Simulation summary

We ran PET-OMat-S (machine-learned potential) on CoNiAs (F-43m, cubic) and found that its ΔHf is -0.17 eV/atom.
We ran rVV10 on Mn5FeCo4 (P4/mmm, tetragonal) (remark: doubtful: it includes the strain energy of another functional's geometry) and found that its ΔHf is 0.02 eV/atom.
When MoSeTe (Cm, monoclinic) is calculated with r2SCAN+rVV10, the ΔHf is -0.51 eV/atom.
When HfZr2SiO8 (Pmmn, orthorhombic) is calculated with TPSS (remark: doubtful: it includes the strain energy of another functional's geometry), the ΔHf is -3.20 eV/atom.
We ran hybrid DFT (HSE06) on SrVMnP2 (I-4m2, tetragonal) (remark: doubtful: it includes the strain energy of another functional's geometry) and found that its ΔHf is -0.90 eV/atom.
We ran DFT (LDA) on Fe2Li6CuAg (Cm) (remark: doubtful: it includes the strain energy of another functional's geometry) and found that its ΔHf is 0.18 eV/atom.
When CaRuFeP2 (I-4m2, tetragonal) is calculated with SCAN, the ΔHf is -0.85 eV/atom.
We ran DFT (r2SCAN) on Au5Cd (P-62m, hexagonal) and found that its ΔHf is -0.10 eV/atom.
When HfMo3Ti2N6 (P3m1, trigonal) is calculated with MACE-MPA-0 (machine-learned potential), the ΔHf is -0.91 eV/atom.
When Zr2PdNi3In2 (P-4m2, tetragonal) is calculated with WC, the ΔHf is -0.50 eV/atom.
We ran WC on BaHfPb2O6 (P4mm, tetragonal) (remark: doubtful: it includes the strain energy of another functional's geometry) and found that its ΔHf is -2.13 eV/atom.
When CsGaTe2 (Ama2, orthorhombic) is calculated with PET-OMAD-S (machine-learned potential), the ΔHf is -0.67 eV/atom.
We ran DFT (LDA) on C12Br8N4S2 (C2/m, monoclinic) (remark: doubtful: it includes the strain energy of another functional's geometry) and found that its ΔHf is 0.24 eV/atom.
We ran rev-vdW-DF2 on ZrTe2O6 (P-3m1, trigonal) and found that its ΔHf is -1.89 eV/atom.
When Pb4S3Te (Amm2) is calculated with DFT (PBEsol), the ΔHf is -0.47 eV/atom.
We ran DFT (PBEsol) on AgIn6Bi (P4/mmm, tetragonal) and found that its ΔHf is 0.03 eV/atom.